Computed values

* iron diboride [Pmmn]: PBEsol (remark: without LO-TO splitting) highest Γ-point phonon frequency 856 cm^-1
* AlZn₂Sc₃ [P3̄m1]: PET-MAD-S 1.6 (machine-learned potential) (remark: without LO-TO splitting) highest Γ-point phonon frequency 306 cm^-1
* MgTiPd2 [Fm-3m]: r2SCAN (remark: without LO-TO splitting) highest Γ-point phonon frequency 291 cm^-1
* Mo₂YSi₂C [P4/mmm]: PBEsol (remark: without LO-TO splitting) highest Γ-point phonon frequency 573 cm^-1